Calculated properties

Q: What does r2SCAN give for a substrate-free layer, 0.65 nm thick, parallel to the (11$\bar{2}$0) plane of MoP (space group P$\bar{6}$m2) (4 atomic layers thick, top surface covered by an ordered oxygen overlayer at 5.6 atoms nm⁻²) (remark: a lower magnetic state may have been missed; magnetic here, unlike the bulk, perhaps spuriously; functionals differ widely on its moments; another spin state competes)?
A: The largest atomic magnetic moment is 0.19 μB, the lowest atomic magnetic moment (negative if opposed to the largest) is -0.02 μB and the net sum of the atomic magnetic moments (per 9-atom cell) is 0.25 μB.